First-principles data

At the CCSD(T)//ωB97X-D3(BJ) level, the gas-phase dissociation WO2H(OiPr) → W(O)H(OiPr) + O (remark: not checked against measurements; some of this molecule's thresholds have a large triples correction) shows a BDE at 0 K of 7.47 eV.